Q: What does r²SCAN+rVV10 give for K6HgTeSe3 (No. 186)?
A: The density is 3.52 g/cm³, the energy above competing phases is 1 meV/atom and the cohesive energy is 2.70 eV/atom.

Q: What does DFT (r2SCAN) give for Ca2H (No. 166) (without spin polarization)?
A: The density is 1.77 g/cm³, the cohesive energy is 2.31 eV/atom and the states at Fermi level is 0.77 per eV per atom.